r2SCAN+rVV10 run on cubic anhydrous ammonia (NH3) (space group P2_13, cubic) finished: N root mean square displacement (1D RMSD) at 0 K = 0.089 Å, H root mean square displacement (1D RMSD) at 0 K = 0.163 Å
r2SCAN meta-GGA run on monoclinic AgAl2B2O7 (space group C2, monoclinic) (remark: has imaginary modes; without LO-TO splitting) finished: maximum zone-center phonon frequency (no LO-TO splitting) = 1324 cm-1
r2SCAN+rVV10 run on CdAlCl4 (space group P-1) finished: volume per atom = 26.7 Å³ per atom
r2SCAN+rVV10 run on β-GeS2 (space group P21/c) finished: average frequency weighted by the Ge partial VDOS = 210 cm-1, average frequency weighted by the S partial VDOS = 250 cm-1